DFT results

* tetragonal ThSbTe [P4/nmm]: rev-vdW-DF2 atomic volume 30 Å³ per atom
* Sn3Se2S [P21/m]: vdW-DF-cx atomic volume 25 Å³ per atom
* hexagonal CaZnGe [P-6m2]: r2SCAN atomic volume 22 Å³ per atom
* orthorhombic GeIBr [Pnma]: r2SCAN+rVV10 atomic volume 32 Å³ per atom